Calculated properties

Task: estimate the PBE0 result for trigonal Cu2ScGaO4 (P-3m1, no. 164).
Answer: theoretical E_gap 2.6 eV

Q: What does HSE06 give for orthorhombic YCrO3 (applied [100]–[001] shear of +3.6%) (remark: not the ground state)?
A: The theoretical E_gap is 3.9 eV.

Q: What does MACE-MPA-0 (machine-learned potential) give for rhombohedral Ga4AlIn3As8 (R3m, no. 160)?
A: The elastic modulus C44 is 21.57 GPa, the Poisson's ratio (Hill) is 0.310, the hardness (Vickers, empirical estimate) is 3.721 GPa, the polycrystalline P-wave velocity is 4.232 km/s, the transverse elastic wave velocity in the polycrystal is 2.221 km/s and the Debye temperature ΘD from the average sound velocity is 249.8 K.

Q: What does PBE give for tetragonal Mg6Zn2CN (P4/mmm, no. 123) (-0.8% biaxial strain parallel to (100))?
A: The c-axis length is 8.641 Å, the D_calc is 3.080 g/cm^3, the average nearest-neighbor distance is 2.327 Å, the minimum first-shell distance around N is 2.131 Å, the first-shell N bond distance (max.) is 2.188 Å and the lattice strain perpendicular to the (100) planes is 0.587 %.